W(C2H4)F5 adsorbed on the W (110) facet | optB88-vdW//rev-vdW-DF2 (remark: the same calculation in rev-vdW-DF2 missed its lab check; a bond is so stretched that an adsorbate may be little more than its pieces) | formation energy taking W(s), CH4(g), HF(g) and H2(g) as the reference states -3.38 eV
adsorbed SiOCH(CH3)2 on Si–Ti-terminated C54-TiSi2(131) (lattice constants ordered a < b < c) | r2SCAN+rVV10//rev-vdW-DF2 (remark: the same calculation in rev-vdW-DF2 missed its lab check) | E_f (vs. CH4(g), H2O(g), SiH4(g), H2(g)) 0.02 eV
SiHN(C(CH3)(NCH3))(CH3) adsorbed on the Cu(111) surface | rev-vdW-DF2 (remark: this method missed its lab check) | E_f (vs. CH4(g), NH3(g), SiH4(g), H2(g)) 3.38 eV
NH2NH on Ir(111) with 1.2 preadsorbed MeCp ligands per nm², 1.61 nm² cell | r2SCAN+rVV10//rev-vdW-DF2 (remark: the same calculation in rev-vdW-DF2 missed its lab check on clean surfaces) | formation energy referenced to gas-phase NH3 and H2 0.62 eV